| Compound | Symmetry | Method | Result | experimental value |
|---|---|---|---|---|
| MgPdPt | Pm | r²SCAN | volume-normalized absorption cross section of a small nanosphere in water (400–700 nm) 21 μm²/μm³; volume-normalized absorption cross section of a small nanosphere in water (700–1350 nm) 4.2 μm²/μm³ | - |
| ZnCo2Ti | #225 | r²SCAN | net spin moment 0.00 μB per atom | - |
| RhRuV | #156 | r²SCAN | imaginary dielectric function ε_2 (interband only) at 3 eV 34; imaginary dielectric function ε_2 (interband only) at 5 eV 9.1 | - |
| CuNiS2O8 | #14 | HSE06 | calculated bandgap energy 3.88 eV | - |
| clausthalite (PbSe) | - | r2SCAN+rVV10 | DOS effective mass m_d* of the conduction band 0.40 m_e; 300 K effective density of conduction-band states N_C 6.2e+18 cm⁻³; gap to the next-higher conduction band 1.28 eV; m_h* 0.15 m_e; hole density-of-states effective mass 0.36 m_e; effective DOS N_v (T = 300 K) 5.5e+18 cm⁻³ | hole mass = 0.34 m_e (300 K) |
| Al2ScY | #123 | r²SCAN | orbital-resolved DOS at E_F for Y 4d (eV⁻¹ per Y atom) 0.45; orbital-resolved DOS at E_F for Sc 3d (eV⁻¹ per Sc atom) 0.55; orbital-resolved DOS at E_F for Al 3p (eV⁻¹ per Al atom) 0.12 | - |
| Rh2B | #43 | r²SCAN | mean Bader charge on rhodium atoms -0.06 e; mean Bader charge on boron atoms 0.13 e | - |
| Ag2NaK3P2 | #6 | r2SCAN + spin-orbit coupling | band gap E_g including spin-orbit coupling (r2SCAN) 1.30 eV | - |
| SnIn3Nb12 | #47 | r²SCAN | total spin moment (SOC included) 0.00 μB per formula unit | - |
| RuMg4 | #87 | r²SCAN | imaginary dielectric function ε_2 (interband only) at 3 eV 20; imaginary dielectric function ε_2 (interband only) at 5 eV 4.1 | - |
| K3Na2AlF9 | P-3m1 | r²SCAN | calculated band gap of the insulating spin channel 8.06 eV | - |
| Rb2GeP2 | #72 | r2SCAN+rVV10 shifted to the HSE06 gap | long-wavelength refractive index 2.39; high-frequency dielectric constant ε_∞ 5.69; 589 nm refractive index 2.64; static electronic birefringence 0.333; birefringence at 589 nm 0.449; direct absorption onset at α = 1 μm⁻¹ 2.35 eV | - |